Calculated properties

Calculations on SiC (Pnma) (start: r²SCAN, carriers: holes) with G0W0 from r²SCAN, with spin-orbit coupling where it matters, at 300 K yield a density-of-states mass of the holes by G0W0 of 1.28 mₑ.